Within r2SCAN, ZnTe (P6_3mc, #186) is found to have a static dielectric constant of 10.4. Measurements on ZnTe (F-43m) find a static permittivity of 10 (298 K, unclamped).

Ba3MgO4 (Cmmm, #65) was studied in LDA, where its theoretical bandgap energy equals 1.70 eV.

Within PBEsol, ordered Mg0.75Zn0.25O (Pmm2, #25) (at 12 GPa) is found to have a V/N of 10.3 Å3/atom.

Ta5W3 (Cmmm, #65) was studied in HSE06 (remark: doubtful: it includes the strain energy of another functional's geometry), where its E_form equals -0.06 eV/atom.